## Fe2ScF9 (space group P-3m1, No. 164)
r²SCAN+U results
AFM–PM transition temperature TN: 161 K
TMF: 335 K
paramagnetic Curie temperature θp: -335 K
magnon band width: 35 meV
maximum spin wave speed c_max: 12 km s⁻¹
lowest magnon velocity: 4.4 km s⁻¹

## Ti5NbAl2 (space group I4/mmm)
r2SCAN results
shear modulus μ: 48.5 GPa
elastic modulus (E): 128 GPa
Poisson coefficient: 0.32
theoretical density: 4.74 g/cm3
bulk modulus under hydrostatic loading: 120 GPa
Ranganathan–Ostoja-Starzewski anisotropy index: 1.9

## Ti2NbS6 (space group C2/m, No. 12)
r²SCAN+rVV10 results
ΔEf: -1.39 eV/atom

## KAsSe2 (space group Cc, No. 9)
r²SCAN+rVV10 results
electron m* (∥ b): 0.64 m0
effective mass mn* for electrons 3° away from the a axis: 0.87 m0
electron effective mass at 3° from the normal to the ab plane: 1.7 m0

## Co3O2F4 (space group P-1)
r²SCAN+U results
magnetic moment: 0.33 μB/atom

## Ca6IrAu (space group P-31c, No. 163)
r2SCAN results
plasma energy: 2.10 eV
root-mean-square Fermi velocity: 2.98 ×10⁵ m/s
product of electrical resistivity ρ and carrier mean free path λ: 35.9 ×10⁻¹⁶ Ω m²
lowest Drude plasma frequency: 2.08 eV
plasma frequency along the direction where it is highest: 2.14 eV
ρ0λ along the best axis: 32.3 ×10⁻¹⁶ Ω m²

## Ba5Sr2Mg (space group Pmc2_1, No. 26)
r2SCAN results
mean Bader atomic volume of barium: 57.6 Å³
mean Bader atomic volume of strontium: 55.4 Å³
mean Bader atomic volume of magnesium: 65.7 Å³

## ordered Mg0.5Cd0.5NpO4 (space group Cmmm, No. 65)
r2SCAN results
minimum neptunium–oxygen bond distance d_min: 1.92 angstrom
minimum magnesium–oxygen bond distance d_min: 2.12 angstrom
minimum cadmium–oxygen bond distance d_min: 2.18 angstrom

## SrBi(BO3)2 (space group C2/c, No. 15)
r2SCAN results
plasma energy: 2.08 eV
root-mean-square Fermi velocity: 2.71 ×10⁵ m/s
product of electrical resistivity ρ and carrier mean free path λ: 32.9 ×10⁻¹⁶ Ω m²
lowest Drude plasma frequency: 0.29 eV
plasma frequency along the direction where it is highest: 2.70 eV
ρ0λ along the best axis: 20.3 ×10⁻¹⁶ Ω m²

## HfZr2O (space group Pnna, No. 52)
r2SCAN results
DOS at the Fermi level: 0.42 per eV per atom

## Sc2CSe (space group R-3m, No. 166)
r2SCAN results
L*: 69
color coordinate a*: 0.00
CIELAB yellow-blue coordinate b*: 3
CIELAB chroma: 3

## C20H12FeN8Pt (space group P-1, No. 2)
r²SCAN+rVV10 results
shear modulus μ: 13.7 GPa
elastic modulus (E): 35.2 GPa
Poisson coefficient: 0.29
theoretical density: 2.25 g/cm3
bulk modulus under hydrostatic loading: 18.0 GPa
Ranganathan–Ostoja-Starzewski anisotropy index: 18

## La3ZnSi2 (space group Pnma, No. 62)
r2SCAN results
Js: 0.069 T
Fermi-level spin polarization: 72 %

## UAsSe (space group P4/nmm, No. 129)
r2SCAN results
elastic constant C11: 149 GPa
elastic constant C12: 65.2 GPa
elastic constant C13: 47.8 GPa
elastic constant C33: 129 GPa
elastic constant C44: 50.0 GPa
elastic constant C66: 72.2 GPa

## FrIrTeO6 (space group Imma, No. 74)
r2SCAN results
2p-projected electron count per O site in the occupied bands: 4.9
centroid of the occupied O 2p PDOS (E_VBM = 0): -3.74 eV

## ZrTi2Ni4P4 (space group Pm, No. 6)
r2SCAN results
average Zr Bader charge: 1.69 e
average Ti Bader charge: 1.48 e
average Ni Bader charge: -0.11 e
average P Bader charge: -1.05 e